Computed values

| Formula | Case | Method | Remark | EB(O 1s) − EB(O 1s, O bonded to C in AcOH gas) [eV] |
|---|---|---|---|---|
| hydroxylated monoclinic HfO2(001), with 7.6 bridging OH per nm² | O atom (in C2H3O2; bonded to C, and to Hf of the surface) of reacted acetic acid (split into C2H3O2 (on Hf) and H (on O)), coverage 0.95 per nm² | PBEsol ΔSCF on r²SCAN+rVV10 geometries | not checked against measurements; other products may be lower | -1.43 |